tetragonal Ca2NaAsO in P4/mmm; r2SCAN; electron DOS effective mass: 0.32 m_0; effective DOS N_c (T = 300 K): 4.6e+18 cm^-3; energy separation to the next conduction band: 1.12 eV; valence-band hole effective mass: 0.28 m_0; DOS effective mass m*_DOS (holes): 0.44 m_0; N_v at 300 K: 7.2e+18 cm^-3
tetragonal NiLaGe3 in I4mm; r2SCAN; reflectance at a wavelength of 450 nm: 54 %; reflectance at a wavelength of 550 nm: 59 %; reflectance at a wavelength of 633 nm: 60 %; reflectance at a wavelength of 650 nm: 61 %